Computed values

gas-phase oxidative addition of CH3OH at Rh(C2H4)(acac) to form RhH(C2H4)(CH3O)(acac), acac: acetylacetonate
functional: transition-state theory with Eckart tunneling on ωB97M-V//ωB97X-D3(BJ)
remark: this method missed its lab check on rates; may be far slower at low pressure
base-10 logarithm of the limiting high-pressure rate constant k∞ in cm³ molecule⁻¹ s⁻¹ at 100 °C: -16.9
base-10 logarithm of the limiting high-pressure rate constant k∞ in cm³ molecule⁻¹ s⁻¹ at 200 °C: -16.5
base-10 logarithm of the limiting high-pressure rate constant k∞ in cm³ molecule⁻¹ s⁻¹ at 300 °C: -16.2
base-10 logarithm of the limiting high-pressure rate constant k∞ in cm³ molecule⁻¹ s⁻¹ at 400 °C: -15.9

GaAs (gallium monoarsenide), Zr substitutional on Ga (ZrGa), charge 0, spin 1/2, about D2 symmetry, nucleus: Ga with 4 As at 2.44 to 2.46 Å, 4.06 Å from the atom with the most spin, mean of 4 alike
functional: r²SCAN on HSE06 geometries
remark: another electronic state than HSE06's
integrated spin magnetization in the atom's Voronoi volume: 0.018 electrons

amorphous In-Ga-Zn oxide (In:Ga:Zn = 2:1:2), O atom (bonded to 1 In, 1 Ga and 2 Zn at 1.88 to 2.27 Å), defect-free, quenched sample 5
functional: LAK on r²SCAN geometries
remark: such values missed their lab check; a learned potential made the glass; the sign means little, as η is near 1
¹⁷O QCC (C_Q): -2.53 MHz

product complex (PC) for TaF5 + HBr → TaBrF4 + HF (protolysis, gas phase), total electron spin 0
functional: ωB97X-D3(BJ)
entropy relative to the separated reactants at 298 K and 1 bar: -124.4 J/(mol K)
Hirshfeld charge of the first reactant fragment: -0.05 e

wurtzite GaN (P63mc), Ca on Ga's site next to a vacancy of N, charge +1, spin 1/2, about Cs symmetry, nucleus: N with 4 Ga at 1.90 to 1.97 Å, 1.9 Å from the atom with the most spin, mean of 2 alike
functional: PBEsol on HSE06 geometries
a_iso(¹⁴N): 6.91 MHz
¹⁴N dipolar HFCC A_dip (A∥ = A_iso + 2A_dip): 1.57 MHz
e²Qq/h (¹⁴N): 0.70 MHz
integrated spin magnetization in the atom's Voronoi volume: 0.032 electrons

MoCp(CO)2(NO) adsorbed on Mo(110) precovered with 6.8 O per nm², slab cell with a surface area of 1.75 nm²
functional: rev-vdW-DF2
remark: an adsorbed state may be short-lived
d_min(Mo_ads-Mo_surf): 2.78 Å
d_min(C–Mo), adsorbate C to surface Mo: 2.21 Å
d_min(O–Mo), adsorbate O to surface Mo: 2.10 Å
d_min(N–Mo), adsorbate N to surface Mo: 2.10 Å
max. Mo-C bond length (adsorbate): 2.35 Å
d_C–C of the adsorbed species: 1.43 Å

polar orthorhombic (Pca21) Hf0.5Zr0.5O2 with Mg on 6.25% of the cation sites and Ta on 12.5% of the cation sites, fully relaxed, single Hf13Zr13Ta4Mg2O64 SQS
functional: GGA-PBEsol
remark: not checked against measurements
lattice parameter a: 5.229 Å
lattice constant b: 5.005 Å
cell parameter c: 5.039 Å

wurtzite AlN (P63mc), Zn on Al's site next to Zn on Al's site, in its lowest form at each charge
functional: HSE06
remark: not checked against measurements
defect relaxation volume for q = 0: 8.4 Å3
dE_f/dε for biaxial strain in the (001) plane, tension positive, q = 0: -265 meV/%
minimum ∂E_form/∂ε over orientations, uniaxial tension along [100] with lateral relaxation, charge state 0: -100 meV/%
rate of change of the formation energy with uniaxial-stress tensile strain along [100], q = 0, highest value over orientations: -91 meV/%